Calculated properties

the gas-phase reaction GaMe2(NEt2) → GaMe2 + NEt2 by PBE0-D3(BJ) (remark: not checked against measurements) => BDE at 298 K 314.5 kJ mol⁻¹, reaction entropy at 298 K and 1 bar 189 J/(mol K)
gas-phase reaction SiF3(OtBu) → SiF3 + OtBu by ωB97M(2)//PBE0-D3(BJ) (remark: not checked against measurements) => BDE at 298 K 534.3 kJ mol⁻¹
gas-phase reaction WCp(CO)2(NO) → WCp(CO)(NO) + CO by ωB97M-V//PBE0-D3(BJ) (remark: this method missed its lab check; a ground state's spin is unsure) => BDE at 298 K 242.4 kJ mol⁻¹, reaction Gibbs free energy at 298 K and 1 bar 195 kJ mol⁻¹, reaction Gibbs free energy at 500 K and 1 bar 162 kJ mol⁻¹, reaction Gibbs free energy at 700 K and 1 bar 129 kJ mol⁻¹
gas-phase reaction Cu(nacnac)(py) → Cu(nacnac) + pyridine, nacnac: N,N'-dimethyl-2,4-pentanediiminato, py: pyridine by ωB97M(2)//PBE0-D3(BJ) (remark: this method missed its lab check) => BDE at 298 K 100.7 kJ mol⁻¹
gas-phase reaction Ti(NMe2)2(OiPr)2 → Ti(NMe2)2(OiPr) + OiPr by r2SCAN-D4//PBE0-D3(BJ) (remark: not checked against measurements) => BDE at 298 K 431.7 kJ mol⁻¹
gas-phase reaction Ir(hfac)(C2H4)2 → Ir(hfac)(C2H4) + C2H4, hfac: hexafluoroacetylacetonato by CCSD(T)//PBE0-D3(BJ) (remark: not checked against measurements) => BDE at 298 K 239.4 kJ mol⁻¹
the gas-phase reaction Ag(NH2) → Ag + NH2 by ωB97M(2)//PBE0-D3(BJ) (remark: not checked against measurements) => BDE at 298 K 185.3 kJ mol⁻¹
gas-phase reaction TiMe2 → TiMe + Me by r2SCAN-D4//PBE0-D3(BJ) => BDE at 298 K 248.2 kJ mol⁻¹
gas-phase reaction Fe(C6H6)(C4H6) → Fe(C6H6) + butadiene, C4H6: butadiene by ωB97M-V//PBE0-D3(BJ) (remark: not checked against measurements; the functionals disagree widely; spin-contaminated) => BDE at 298 K 208.6 kJ mol⁻¹, reaction Gibbs free energy at 298 K and 1 bar 150 kJ mol⁻¹, reaction Gibbs free energy at 500 K and 1 bar 109 kJ mol⁻¹, reaction Gibbs free energy at 700 K and 1 bar 68 kJ mol⁻¹
the gas-phase reaction CaH2 → CaH + H by PBE0-D3(BJ) (remark: not checked against measurements) => BDE at 298 K 237.8 kJ mol⁻¹, reaction entropy at 298 K and 1 bar 95 J/(mol K)
the gas-phase reaction SeMeCl → SeMe + Cl by r2SCAN-D4//PBE0-D3(BJ) => BDE at 298 K 259.6 kJ mol⁻¹
gas-phase reaction Y(SiMe3)3 → Y(SiMe3)2 + SiMe3 by ωB97M-V//PBE0-D3(BJ) (remark: not checked against measurements) => BDE at 298 K 228.4 kJ mol⁻¹, reaction Gibbs free energy at 298 K and 1 bar 174 kJ mol⁻¹, reaction Gibbs free energy at 500 K and 1 bar 134 kJ mol⁻¹, reaction Gibbs free energy at 700 K and 1 bar 94 kJ mol⁻¹
gas-phase reaction SiH3F → SiH2F + H by PBE0-D3(BJ) => BDE at 298 K 372.8 kJ mol⁻¹, reaction entropy at 298 K and 1 bar 126 J/(mol K)
gas-phase reaction GaCl3(PMe3) → GaCl3 + PMe3 by CCSD(T)//PBE0-D3(BJ) => BDE at 298 K 144.4 kJ mol⁻¹
gas-phase reaction TaF4(OEt) → TaF3(OEt) + F by r2SCAN-D4//PBE0-D3(BJ) => BDE at 298 K 589.0 kJ mol⁻¹
the gas-phase reaction Zn(SMe)2 → Zn(SMe) + SMe by PBE0-D3(BJ) (remark: not checked against measurements) => BDE at 298 K 309.0 kJ mol⁻¹, reaction entropy at 298 K and 1 bar 163 J/(mol K)
gas-phase reaction ZrCl3(NEt2) → ZrCl2(NEt2) + Cl by ωB97M-V//PBE0-D3(BJ) (remark: not checked against measurements) => BDE at 298 K 489.3 kJ mol⁻¹, reaction Gibbs free energy at 298 K and 1 bar 447 kJ mol⁻¹, reaction Gibbs free energy at 500 K and 1 bar 418 kJ mol⁻¹, reaction Gibbs free energy at 700 K and 1 bar 389 kJ mol⁻¹
gas-phase reaction InCl2(OAc) → InCl2 + OAc by ωB97M-V//PBE0-D3(BJ) (remark: not checked against measurements) => BDE at 298 K 402.7 kJ mol⁻¹, reaction Gibbs free energy at 298 K and 1 bar 347 kJ mol⁻¹, reaction Gibbs free energy at 500 K and 1 bar 307 kJ mol⁻¹, reaction Gibbs free energy at 700 K and 1 bar 268 kJ mol⁻¹
gas-phase reaction GeCl4(py) → GeCl4 + pyridine, py: pyridine by PBE0-D3(BJ) (remark: not checked against measurements) => BDE at 298 K 15.3 kJ mol⁻¹, reaction entropy at 298 K and 1 bar 151 J/(mol K)
the gas-phase reaction BF3(AsH3) → BF3 + AsH3 by CCSD(T)//PBE0-D3(BJ) (remark: a ligand is only loosely held) => BDE at 298 K 5.8 kJ mol⁻¹
the gas-phase reaction VI3 → VI2 + I by CCSD(T)//PBE0-D3(BJ) (remark: the program warned about an electronic state) => BDE at 298 K 206.5 kJ mol⁻¹
gas-phase reaction LaCp2(NEtMe) → LaCp2 + NEtMe by r2SCAN-D4//PBE0-D3(BJ) (remark: not checked against measurements) => BDE at 298 K 312.5 kJ mol⁻¹
the gas-phase reaction TeMe(OSiMe3) → TeMe + OSiMe3 by r2SCAN-D4//PBE0-D3(BJ) (remark: not checked against measurements; spin-orbit coupling is treated only roughly) => BDE at 298 K 252.5 kJ mol⁻¹
gas-phase reaction TaF3(OH)2 → TaF3(OH) + OH by r2SCAN-D4//PBE0-D3(BJ) (remark: not checked against measurements) => BDE at 298 K 476.1 kJ mol⁻¹
gas-phase reaction Co(CO)4 → Co(CO)3 + CO by ωB97M-V//PBE0-D3(BJ) (remark: this method missed its lab check; unsure, as CCSD(T) disagrees) => BDE at 298 K 104.3 kJ mol⁻¹, reaction Gibbs free energy at 298 K and 1 bar 60 kJ mol⁻¹, reaction Gibbs free energy at 500 K and 1 bar 29 kJ mol⁻¹, reaction Gibbs free energy at 700 K and 1 bar -2 kJ mol⁻¹
gas-phase reaction B(NMe2)2(OiPr) → B(NMe2)2 + OiPr by CCSD(T)//PBE0-D3(BJ) (remark: not checked against measurements) => BDE at 298 K 540.2 kJ mol⁻¹
gas-phase reaction Zn(acac)2(AsH3) → Zn(acac)2 + AsH3, acac: acetylacetonato by CCSD(T)//PBE0-D3(BJ) (remark: not checked against measurements; a ligand is only loosely held) => BDE at 298 K 13.5 kJ mol⁻¹
gas-phase reaction Zr(NMe2)3(hmds) → Zr(NMe2)3 + hmds, hmds: bis(trimethylsilyl)amido by ωB97M(2)//PBE0-D3(BJ) (remark: not checked against measurements) => BDE at 298 K 467.8 kJ mol⁻¹
gas-phase reaction SiMe3(NHMe) → SiMe3 + NHMe by PBE0-D3(BJ) (remark: not checked against measurements) => BDE at 298 K 401.4 kJ mol⁻¹, reaction entropy at 298 K and 1 bar 168 J/(mol K)
the gas-phase reaction NbF5(thf) → NbF5 + THF, thf: tetrahydrofuran by r2SCAN-D4//PBE0-D3(BJ) (remark: not checked against measurements) => BDE at 298 K 106.6 kJ mol⁻¹
gas-phase reaction ZnMe(SiMe3) → ZnMe + SiMe3 by r2SCAN-D4//PBE0-D3(BJ) => BDE at 298 K 262.1 kJ mol⁻¹
gas-phase reaction AsMe2(NHMe) → AsMe2 + NHMe by CCSD(T)//PBE0-D3(BJ) (remark: not checked against measurements) => BDE at 298 K 264.1 kJ mol⁻¹